compound  symmetry  case  theory  remark  result
orthorhombic ordered W0.5Mo0.5Ru2Ag  No. 38  -  PBEsol  -  lowest optical phonon at the zone centre (negative if imaginary) 68.05 cm⁻¹; electron-phonon coupling constant λ 0.636; electrons' mean free path at 300 K 2.321 nm
Ba2ScBiO6  R-3  -2% biaxial strain in the (0001) plane  PBEsol  -  energy relative to the unstrained cell 10.11 meV/atom; mean in-plane stress, positive in tension -5.539 GPa
La2PtGa  Amm2  -  r2SCAN  -  bulk modulus 67 GPa
tetragonal Cs1 I2 K2 O1 Rb1  No. 107  -  N12  -  mean electron effective mass 0.35 m_e
trigonal In3 N2 P1  No. 156  -  SevenNet-0 (machine-learned potential)  without LO-TO splitting  highest zone-center phonon frequency 478 cm-1
tetragonal Al1 Cu1 Hg2 S4  No. 121  -  SOGGA11-X  -  calculated band gap 3.40 eV
rhombohedral Hf1 In2 Mg1 O6  No. 146  -  r2SCAN+D3(BJ)  -  mean electron effective mass 0.34 m_e
tetragonal ordered Ge0.125Si0.875  No. 121  +2% biaxial strain in the (001) plane  GFN1-xTB (tight binding)  -  energy relative to the unstrained cell 6.837 meV/atom; mean in-plane stress, positive in tension 2.388 GPa
trigonal Al1 Ga2 P2 Sb1  No. 156  -  PBEsol+D3  -  volume 22.7 Å³/atom
trigonal ordered Hf1.5Ti0.5CSi  No. 156  -  PBEsol  -  bulk modulus 172 GPa
trigonal C6 Mo1 Si4 V1  No. 156  -  PET-OMat-S (machine-learned potential)  -  lowest optical phonon at the zone centre (negative if imaginary) 79.42 cm⁻¹
tetragonal As1 Rb1 Zn1  No. 129  -  PET-MAD-S 1.6 (machine-learned potential)  without LO-TO splitting  highest zone-center phonon frequency 206 cm-1
orthorhombic Al2 Se4 Sr1  No. 66  -  LMBJ  -  calculated smallest direct gap 4.022 eV
orthorhombic ordered Cs0.5K0.5AuF4  No. 44  -  HSE06  -  calculated band gap 4.86 eV
tetragonal B2 Mo2 W1  No. 127  -  r2SCAN  -  volume 11.4 Å³/atom
trigonal Ag1 F6 K1 Pb1  No. 149  -  HSE06  -  formation energy -2.06 eV/atom
cubic Fe1 Ir7  No. 225  -  SCAN  not the ground state  net magnetic moment 0.54 μB/atom
trigonal ordered MgBeS0.5Se1.5  No. 156  -  r2SCAN  without LO-TO splitting  highest zone-center phonon frequency 589 cm-1
PbCd3S4  Cm  +3% biaxial strain in the (100) plane  MACE-MPA-0 (machine-learned potential)  without LO-TO splitting  highest zone-center phonon frequency 264 cm-1
rhombohedral Ag2 F6 Rb1 Rh1  No. 148  +1.6% biaxial strain in the (11-20) plane  r2SCAN  -  lowest optical phonon at the zone centre (negative if imaginary) 60.15 cm⁻¹; mean electronic relative permittivity 2.812; long-wavelength refractive index (mean over directions) 1.677
CoIrGe2Si2  R-3m  -  PBEsol  -  formation energy -0.34 eV/atom
orthorhombic ordered Cd0.25Hg0.75Te  No. 25  -  PET-OMat-S (machine-learned potential)  -  volume 36.9 Å³/atom
orthorhombic C1 Ge4 Si1 Sn2  No. 42  -  SevenNet-l3i5 (machine-learned potential)  -  shear modulus (Hill average) 22.42 GPa; Young's modulus (Hill average) 60.54 GPa; highest zone-centre vibration of the computed cell 528.8 cm⁻¹; Poisson's ratio (Hill average) 0.350; Vickers hardness (empirical estimate) 3.386 GPa; longitudinal speed of sound in a polycrystal 4.331 km/s
triclinic Cl4 I2 In2 K1 Y1  No. 1  -  PBEsol  -  hole mass (harmonic mean over directions) 0.971 m_e; shear modulus (Hill average) 3.68 GPa; Young's modulus (Hill average) 9.71 GPa; highest zone-centre vibration of the computed cell 251.4 cm⁻¹; Poisson's ratio (Hill average) 0.318; longitudinal speed of sound in a polycrystal 1.978 km/s
Ca2PdIn  P4/mmm  -  r2SCAN-L  doubtful  mean Fermi velocity 6.972 10⁵ m/s
rutile IrO2  -  +2% uniaxial strain along [100], other dimensions held  r2SCAN  -  mean distance to the nearest neighbour 1.975 Å; shortest distance from O to its first shell of neighbours 1.975 Å; longest distance from O to its first shell of neighbours 2.003 Å
rhombohedral Cr2 Ti3  No. 166  on the lattice of Ti3Mo2  r2SCAN  without LO-TO splitting  highest zone-center phonon frequency 264 cm-1
tetragonal Al1 Cd2 Li1 Se4  No. 82  -  r2SCAN  -  volume 25.7 Å³/atom
gamma-InSe  -  -  HSE06+D3(BJ)  -  volume 28.1 Å³/atom
trigonal Bi1 Cs2 F6  No. 164  -  AM05  -  formation energy -2.50 eV/atom
Ca3AgAl3Sn2  P-62m  -  PBEsol  -  volume 22.8 Å³/atom
cubic H6 K1 Ru1 Y1  No. 216  -  PBEsol  -  volume 10.5 Å³/atom